First-principles data

Q: What does HISS give for a near-interfacial O vacancy in the am-Al₂O₃/ZnO(112̄0) heterostructure (a-Al₂O₃ side of interface 1, d = 0.5 Å) (remark: one site in one model; one charge is only metastable; a lower structure may be missing; the same calculation in HSE06 missed its lab check)?
A: The +2/0 CTL relative to the ZnO VBM is 4.14 eV.